Computed values

| compound | theory | remark | result |
|---|---|---|---|
| Cd(0001)/Sr-terminated SrZrO<sub>3</sub>(101) (orthorhombic perovskite type) interface | r2SCAN+rVV10 with HSE06 band edges | - | Schottky barrier Φ<sub>n</sub> 2.17 eV |
| CuTe/3C-SiC(110) | r²SCAN | - | interfacial energy γ 2.23 J/m² |
| monoclinic Y<sub>2</sub>SiO<sub>5</sub>(10-1)/hexagonal InGaO<sub>3</sub>(10-10) heterojunction | r2SCAN+rVV10 with HSE06 band edges | - | E<sub>v</sub>(Y<sub>2</sub>SiO<sub>5</sub>) - E<sub>v</sub>(InGaO<sub>3</sub>) 0.02 eV; E<sub>c</sub>(Y<sub>2</sub>SiO<sub>5</sub>) - E<sub>c</sub>(InGaO<sub>3</sub>) 3.29 eV |
| cubic CdTe(100)/rhombohedral AgScO<sub>2</sub>(01-12) heterojunction | r2SCAN+rVV10 with HSE06 band edges | - | E<sub>v</sub>(CdTe) - E<sub>v</sub>(AgScO<sub>2</sub>) 1.48 eV; E<sub>c</sub>(CdTe) - E<sub>c</sub>(AgScO<sub>2</sub>) -0.75 eV |
| Pa-3 MgSe2(100) on F-43m GaN(100) | r2SCAN+rVV10 with HSE06 band edges | - | E<sub>v</sub>(MgSe<sub>2</sub>) - E<sub>v</sub>(GaN) 1.67 eV; E<sub>c</sub>(MgSe<sub>2</sub>) - E<sub>c</sub>(GaN) 1.33 eV |
| hexagonal Hf(10-10)/trigonal La<sub>2</sub>O<sub>2</sub>Se(01-11) Schottky contact | r2SCAN+rVV10 with HSE06 band edges | this method failed a lab check: a barrier's change between two metals on one substrate | Schottky barrier Φ<sub>n</sub> 0.37 eV; Schottky barrier Φ<sub>p</sub> 2.89 eV |
| cubic ZnS(100)/tetragonal Ba<sub>4</sub>Sb<sub>2</sub>O(001) heterojunction | r2SCAN+rVV10 with HSE06 band edges | - | E<sub>v</sub>(ZnS) - E<sub>v</sub>(Ba<sub>4</sub>Sb<sub>2</sub>O) -2.00 eV; E<sub>c</sub>(ZnS) - E<sub>c</sub>(Ba<sub>4</sub>Sb<sub>2</sub>O) 0.45 eV |
| P21/m TiS3(101) on Cm AlGa3N4(010) [wurtzite (11-20)] | r2SCAN+rVV10 | - | work of separation 0.37 J/m²; smallest cross-interface atomic separation 2.43 Å; potential step due to the interface dipole -0.04 eV |
| cubic GaP(100)/monoclinic As<sub>2</sub>Te<sub>3</sub>(001) interface | r2SCAN+rVV10 | - | work of separation 0.63 J/m²; smallest cross-interface atomic separation 2.35 Å; potential step due to the interface dipole -0.02 eV |
| cubic PbSe(111)/hexagonal Si<sub>3</sub>N<sub>4</sub>(10-10) heterojunction | r2SCAN+rVV10 with HSE06 band edges | - | E<sub>v</sub>(PbSe) - E<sub>v</sub>(Si<sub>3</sub>N<sub>4</sub>) 1.25 eV |
| NiP/ZnO(000-1) | r²SCAN | - | interfacial energy γ 1.25 J/m² |
| crystalline CuRe/Al<sub>2</sub>O<sub>3</sub> interface, with 2 O/nm² at the interface | r²SCAN | a learned potential made the glass; this method failed its lab check | Φ<sub>m</sub>,eff 4.734 eV |
| amorphous Lu0.5Sr0.5O0.91N0.23 on 4H-SiC | r2SCAN with hybrid band edges | a learned potential made the glass | ΔE<sub>v</sub> (hole barrier) 0.00 eV |
| Tl(0001)/Nb<sub>2</sub>C(0001) (anti-CdI2 type) interface | r2SCAN+rVV10 | - | work of separation 2.31 J/m²; work of adhesion W<sub>ad</sub> (at most 2γ_metal) 0.94 J/m²; equilibrium contact angle 0 degrees; equilibrium interfacial distance d<sub>0</sub> 2.52 Å |
| OsO<sub>2</sub>/AlGaN<sub>2</sub>(10-10) | r²SCAN | - | interfacial energy γ 0.00 J/m² |
| interface of Ca<sub>x</sub>Pb<sub>1−x</sub>ZrO<sub>3</sub> (x = 0.5) with Sr<sub>0.5</sub>Ca<sub>0.5</sub>Zr<sub>0.75</sub>Ti<sub>0.25</sub>O<sub>3</sub> on a (001) Sr<sub>0.5</sub>Ca<sub>0.5</sub>Zr<sub>0.75</sub>Ti<sub>0.25</sub>O<sub>3</sub> substrate | a dielectric-dependent hybrid with spin–orbit coupling | - | E<sub>v</sub>(Ca<sub>0.5</sub>Pb<sub>0.5</sub>ZrO<sub>3</sub>) - E<sub>v</sub>(Sr<sub>0.5</sub>Ca<sub>0.5</sub>Zr<sub>0.75</sub>Ti<sub>0.25</sub>O<sub>3</sub>) 1.378 eV; calculated band gap E<sub>g</sub> of Ca<sub>0.5</sub>Pb<sub>0.5</sub>ZrO<sub>3</sub> 4.305 eV; calculated band gap E<sub>g</sub> of Sr<sub>0.5</sub>Ca<sub>0.5</sub>Zr<sub>0.75</sub>Ti<sub>0.25</sub>O<sub>3</sub> 4.876 eV |
| hexagonal MoN(10-10)/oP<sub>10</sub>-CrB<sub>4</sub>(101) interface | r2SCAN+rVV10 | - | work of separation 4.05 J/m²; smallest cross-interface atomic separation 1.56 Å; V<sub>CPD</sub> -0.45 eV |
| W(110) on Ti-ended Ti2AlN(0001) (211 MAX structure) | r2SCAN+rVV10 | - | work of separation 6.26 J/m²; work of adhesion W<sub>ad</sub> (at most 2γ_metal) 6.26 J/m²; equilibrium contact angle 53 degrees; equilibrium interfacial distance d<sub>0</sub> 2.33 Å |
| orthorhombic BaZnF<sub>4</sub>(010)/chalcopyrite CuBS<sub>2</sub>(110) heterojunction | r2SCAN+rVV10 with HSE06 band edges | - | E<sub>v</sub>(BaZnF<sub>4</sub>) - E<sub>v</sub>(CuBS<sub>2</sub>) -2.99 eV; E<sub>c</sub>(BaZnF<sub>4</sub>) - E<sub>c</sub>(CuBS<sub>2</sub>) 1.44 eV |
| Fm-3m CaF2(111) on I41/amd YPO4(100) | r2SCAN+rVV10 | - | work of separation 1.09 J/m²; smallest cross-interface atomic separation 2.14 Å; potential step due to the interface dipole -0.59 eV |
| rutile IrO<sub>2</sub>(100)/orthorhombic ZnSiN<sub>2</sub>(010) Schottky contact | r2SCAN+rVV10 with HSE06 band edges | this method failed a lab check: a barrier's change between two metals on one substrate | Schottky barrier Φ<sub>n</sub> 2.83 eV; Schottky barrier Φ<sub>p</sub> 2.05 eV |
| Ti2AlC on AlN(000-1) | r²SCAN | - | interfacial energy γ -0.11 J/m² |
| Ti<sub>2</sub>Cu<sub>3</sub>/Ge(110) | r²SCAN | - | interfacial energy γ -0.23 J/m² |
| ZrSi/H-terminated diamond(111) | r²SCAN | - | interfacial energy γ 0.84 J/m² |